According to LAK ΔSCF on r2SCAN geometries, a Ga atom (neighbours O at 1.80, 1.84 and 1.91 Å; H at 1.59 Å; nearest metal Ga at 3.02 Å; 1.59 Å from the defect) at an O vacancy holding one H (charge -1; as H on metal; the missing O was bonded to 2 Ga and 2 Zn; nearest metals Zn at 1.3 Å, Zn at 1.6 Å, Ga at 2.3 Å, In at 2.8 Å and Ga at 3.2 Å) in amorphous InGaZnO4 generated with a cooling rate of 3 K/ps (remark: not checked against measurements; a learned potential made the glass; it may ionize in a larger cell; metals trap two of the electrons, and in HSE06 such forms are almost never as stable as charge +1; without the cell's charged background, about 0.2 eV higher per unit of positive charge) has an EB(Ga 2p) − ⟨EB(Ga 2p, defect-free film)⟩ of -0.34 eV.
At the PBE0-D3(BJ)//ωB97X-D3(BJ) level, the gas-phase dissociative ionization e⁻ + SiHBr2I → SiHBr2⁺ + I + 2 e⁻ (remark: not checked against measurements) shows a reaction threshold energy from thermochemistry at 0 K of 10.75 eV.
According to r2SCAN+rVV10//rev-vdW-DF2, the reaction SiHCl2* → SiCl2* + H* on Si-terminated C49-TiSi2(021) (axes a < c < b) (remark: not checked against measurements) has a ΔE_rxn (species adsorbed separately) of -0.31 eV.
At the r2SCAN level, ruthenium interstitial in amorphous Ga2O3 (charge state +1, averaged over the lowest-energy site in each cell) (remark: a learned potential made the glass; an electronic state is unsure) shows an atoms-in-molecules (AIM) charge on Ru of 1.04 e and a net magnetic moment (spin) of 2 μB.
At the r2SCAN+rVV10//rev-vdW-DF2 level, the reaction 1/2 NiSi(s) + SiH2I2(g) → 1/2 NiSi2(s) + 1/2 SiI4(g) + H2(g) (remark: not checked against measurements) shows an E_elec(products) − E_elec(reactants) of -0.12 eV, a ΔG_rxn (200 °C, each gas at 1 bar) of -0.30 eV, a ΔG_rxn (300 °C, each gas at 1 bar) of -0.33 eV and a ΔG_rxn (400 °C, each gas at 1 bar) of -0.36 eV.
According to ωB97M-V/SMD//B3LYP-D4, the third transition state in the aqueous cleavage of the Si-N bond of Si(OH)2-NH in the ring Si(OH)2NH(SiH2NH)3 (a cluster model of silicon nitride) by OH⁻ (3 further explicit waters, etchant at 1 mol/L, associative path; at this point: Si-N breaks and 2 H transfers) has a Wiberg bond order between the central Si and the leaving N of 0.33, a charge of the central Si in Knizia's intrinsic atomic orbital scheme of 1.81 e and an IAO charge q(N) of the leaving atom of -0.95 e.
According to r2SCAN+rVV10//rev-vdW-DF2, the dissociation of adsorbed CH3C(C)O into adsorbed CH2C(C)O and H on Ru(10-15) (remark: the same calculation in rev-vdW-DF2 missed its lab check) has an activation barrier relative to the adsorbed reactant of 0.34 eV.
According to scalar-relativistic Hartree-Fock, an isolated system of one neutral chlorine atom and one neutral molybdenum atom (pair energy minus the sum of the isolated-atom energies, lowest state found) (remark: not checked against measurements) has a two-body interaction energy at 0.25 Å separation of 7769.0 eV, a two-body interaction energy at 0.3 Å separation of 5117.6 eV, a two-body interaction energy at 0.35 Å separation of 3573.0 eV, a two-body interaction energy at 0.4 Å separation of 2517.9 eV, a two-body interaction energy at 0.45 Å separation of 1791.8 eV and a two-body interaction energy at 0.5 Å separation of 1313.3 eV.